Computed values

r2SCAN+U predicts that F₁₁Ni₆O (Amm2) has a net magnetization of 0.29 T. r2SCAN gives SrAu5Zn2 (Immm) a ρλ along the worst axis of 20.6 ×10⁻¹⁶ Ω m². r2SCAN gives Mg₂Rh₃Zr₂ (R3̄m) an interband ε2 at 0.5 eV of 57, an interband ε2 at 0.75 eV of 47, an interband ε2 at 1 eV of 29, an interband ε2 at 1.25 eV of 21, an interband ε2 at 1.5 eV of 18 and an interband ε2 at 2 eV of 19. r2SCAN+rVV10 predicts that ClCoSe (P2₁/m) has a theoretical smallest direct band-gap energy Eg,dir of 1.03 eV. r2SCAN+U gives CuFe₄La₃O₁₅Sr₂ (R3̄m) a net magnetization of 0.64 T and a spin polarization P at the Fermi energy of 100 %. r2SCAN+U gives CoH₂O₆Pu (P1̄) a mean atomic volume of 10 Å^3/atom. r2SCAN+rVV10 predicts that KCuGa2Cl8 (P-3) has an electron effective mass in the ab plane of 0.49 m₀ and an electron effective mass along [001] of 0.51 m₀. r2SCAN predicts that Mn2TiS4 (C2/m) has a density-of-states mass of conduction electrons of 1.2 m₀, an electron effective density of states (Nc) at 300 K of 3.2e+19 cm⁻³, a ΔE to next CB (same spin) of 0.77 eV, a valence-band hole effective mass of 1.2 m₀, a valence-band density-of-states effective mass of 4.5 m₀ and a valence band effective density of states Nv at 300 K of 2.4e+20 cm⁻³. r2SCAN predicts that AlHo₂Ni₂ (Immm) has a Ho 5d contribution to N(EF) in states per eV per Ho atom of 0.50, a Ni 3d contribution to N(EF) in states per eV per Ni atom of 0.44 and an Al 3p contribution to N(EF) in states per eV per Al atom of 0.60. r2SCAN gives La2CuSnS5 (Cmc21) a per-atom electron population of the occupied La(5d) states of 1.8, a per-atom electron population of the occupied La(4f) states of 0.2, a lanthanum 4f band centre (filled states only, Fermi level at zero) of -2.46 eV, a per-atom electron population of the occupied Cu(3d) states of 9.7, a copper 3d band centre (filled states only, Fermi level at zero) of -2.28 eV and a per-atom electron population of the occupied Sn(5s) states of 1.6. r2SCAN gives the 121Sb Mössbauer spectrum of BaCu4SbP2 (P4/mmm) a Sb isomer shift relative to InSb of 0.35 mm/s, a quadrupole coupling eQV_zz at the Sb site of 0.73 mm/s, an electric field gradient Vzz at Sb of -1.67 ×10²¹ V/m² and an asymmetry parameter η of the Sb EFG tensor of 0.00. r2SCAN+U predicts that AsFeO₅Zn (P2₁2₁2₁) has a formation energy relative to the convex hull of 55 meV atom⁻¹ and a ρ_calc of 4.50 g/cm^3.